hydroxylated α-Al2O3(0001) surface with 15.3 bridging OH groups per nm², Si atom (in a molecule with no bond to the surface; bonded to 2 H and 2 N) of intact adsorbed SiH2(NHtBu)2, coverage 0.73 × 10¹⁴ cm⁻² by r2SCAN on r2SCAN+rVV10 geometries → ground-state partial charge on Si from Bader analysis 2.87 e, q_Bader(Si) with the core hole (hole charge included) 2.45 e, Bader electron gain ΔN of the adsorbate in response to core ionization (overestimates the transferred charge) 0.08
Cu(111) (clean surface), Si atom (bonded to 3 N and C) of intact adsorbed SiMe(NMe2)3, coverage 1.14 × 10¹⁴ cm⁻² by r2SCAN on r2SCAN+rVV10 geometries (remark: the hole is probably overscreened in this small cell) → q_Bader(Si) with the core hole (hole charge included) 2.59 e, Bader electron gain ΔN of the adsorbate in response to core ionization (overestimates the transferred charge) 0.43